crystal, symmetry, case, functional, remark, result, lab value
rubidium hydrosulfide (RbHS), R3m, "(112̄0) facet, 10.3-Å-thick slab", DFT (PBEsol), doubtful: this method may have relaxed the cell to another structure than the given one, E_surf 0.19 J m-2, -
ZrSSe, Pnma, -, revTPSS, doubtful: it includes the strain energy of another functional's geometry, ΔH_f -1.44 eV per atom, -
Cu₄LaCa₂Si₄, Immm, "neutral Cu on the Si site (CuSi) (3-fold site), vs. pure elements, 33 atoms/cell", DFT (PBEsol), -, formation enthalpy 1.40 eV, -
Al₈CuMoTa, Cm, "neutral Al-site vacancy (VAl) (next to 8 Al, 2 Mo and 2 Ta), 33-site supercell", SG4, "doubtful: the average over energy may be far from the value at the Fermi level itself, and can even change the other way", density of electronic states g(E) within roughly 0.4 eV on either side of the Fermi level 0.328 states/eV per atom, -
CoCaBaN₂, C2/m, "S-on-N substitution (SN) (5-fold site), x_S = 12.5%", DFT-LDA, -, density of electronic states g(E) within roughly 0.4 eV on either side of the Fermi level 0.614 states/eV per atom; spin polarisation in the vicinity of the Fermi level -23.40 %; net μ_spin per cell 3.257 μ_B; highest spin magnetic moment among all atomic sites 0.707 μ_B, -
Zr2Rh25, R-3m, far pair, TM, doubtful: it includes the strain energy of another functional's geometry, defect–defect interaction energy (negative if attractive) 0.136 eV, -
silver antimony sulfide (AgSbS₂), P2/c, "(001) facet, 10.8-Å-thick slab", DFT (PBEsol), -, E_vac − E_VBM 5.29 eV, -
thorium disilicide (ThSi₂), P6/mmm, -, SevenNet-0 (machine-learned potential), -, ΔH_f -0.63 eV per atom, "formation enthalpy = -174.1 kJ/mol (hexagonal, 298 K)"